DFT results

With RPBE//rev-vdW-DF2, we obtain for the cleavage of CH3C(CH2)OH* into CH3C(CH)OH* and H* on Al/Cu-terminated η2-CuAl(001) (setting with b shortest and a longest) (remark: not checked against measurements) a reaction energy with each species adsorbed separately of 0.47 eV. Calculations on the reaction C3H7* → H* + C3H6(g) (β-hydride elimination; the group's β H atom goes to a surface Ge atom that is two bonds from its site) at the two atoms of one dimer (Ge-C3H7 and Ge-H) on otherwise clean Si(001)-2×1, with its top layer of Ge (2.36 nm² cell) with HSE06-D3(BJ)//r2SCAN+rVV10 (remark: its k-points omit Γ, so the gap may be too wide) yield a computed thin-slab band gap including surface states before the reaction of 1.29 eV, a top of the slab's occupied states referenced to vacuum before the step of -5.36 eV, a lowest unoccupied eigenvalue of the slab prior to the step (E_vac = 0) of -4.07 eV and a computed band gap of the thin slab at the transition state (surface states included) of 1.13 eV. Calculations on a Ti interstitial defect in ordered ZnSe0.25S0.75 (P-43m) (alloy with ordered site occupancies) with DFT-HSE06 (remark: a lower state may be missing; a further charge may be stable; this method missed its lab check) yield a minimum stable charge state of 0.00 e. Calculations on the gas-phase dissociative ionization e⁻ + Cr(CO)4(PMe3) → Cr(CO)4 + PMe3⁺ + 2 e⁻ with PBE0-D3(BJ)//ωB97X-D3(BJ) (remark: not checked against measurements) yield a thermochemical threshold at 0 K of 9.61 eV. With rev-vdW-DF2, we obtain for Ti(CH3)2Cp2 adsorbed on Si-terminated C54-TiSi2(111) precovered with 13.2 H per nm² (supercell area of 1.82 nm²) (remark: this method missed its lab check on clean surfaces; the surface itself rearranges; the layer rearranges into a lower form than its reference; the layer has a lower arrangement that the search missed; the search may have missed a lower arrangement of the layer; may include a further rebuilding of the surface) an adsorption energy, with more negative values meaning stronger binding of -0.65 eV and a ΔΔE_ads vs. clean surface (positive = weaker binding) of 0.02 eV. Calculations on substitutional Fe on the Zr site in m-zirconium dioxide (total spin moment of 4 μB in the 0 charge state and 5 μB in the -1 charge state) with DD-r2SCAN (remark: the spin is unsure; such values missed their lab check) yield a vertical optical emission energy, conduction band to defect, charge 0 before capture of 3.83 eV and a vertical photoionization energy for electron emission from charge state -1 of 5.89 eV. With DFT-r2SCAN, we obtain for h-BN-like Al0.67Sc0.33N with 16.7% Y substitution on the cation sublattice, layers constrained to be planar (0% biaxial strain relative to the wurtzite phase's (0001) plane, one Al24Sc16Y8N48 SQS cell) (remark: not checked against measurements) an a lattice parameter of 3.404 Å and a c-axis lattice constant of 4.668 Å. Calculations on Sc on Si's site in 4H-SiC (P63mc) (4H polytype, charge 0, spin 1/2, on the quasi-cubic site of Si, about Cs symmetry, nucleus: Sc with 4 C at 2.10 to 2.16 Å, part of the defect, 2.16 Å from the atom with the most spin) with r2SCAN on HSE06 geometries (remark: transition-metal guests' couplings missed their lab check) yield an isotropic component of the ⁴⁵Sc hyperfine interaction of 27.5 MHz and a b(⁴⁵Sc) (where A∥ = a + 2b) of 29.2 MHz.